Task: estimate the HSE result for Rh substituting for Cu in Cu2Al3 (P-3m1) (1 in 18).
Answer: density of states within about 0.4 eV of the Fermi level 0.203 states/eV per atom

Task: estimate the MVS result for LuPt5P (P4/mmm).
Answer: density of states within about 0.4 eV of the Fermi level 0.220 states/eV per atom

Task: estimate the HSE result for Ba3La6Co2Cu (P-31m).
Answer: density of states within about 0.4 eV of the Fermi level 1.043 states/eV per atom

Q: What does optB88-vdW give for NbSnS2Se2 (P-3m1)?
A: The density of states within about 0.4 eV of the Fermi level is 0.328 states/eV per atom.